Calculated properties

crystal & symmetry & case & functional & distance between the F-F neighbours that the load stretches most (at 0% tensile strain) [Å] & distance between the F-F neighbours that the load stretches most (at 1% tensile strain) [Å] & distance between the F-F neighbours that the load stretches most (at 2.5% tensile strain) [Å] & distance between the F-F neighbours that the load stretches most (at 5% tensile strain) [Å] & distance between the F-F neighbours that the load stretches most (at 7.5% tensile strain) [Å] & distance between the F-F neighbours that the load stretches most (at 10% tensile strain) [Å] \\
\hline
BaF2 & Fm-3m & fluorite-type structure, in tension along [100], other stresses relaxed & r2SCAN & 3.097 & 3.128 & 3.175 & 3.252 & 3.330 & 3.407 \\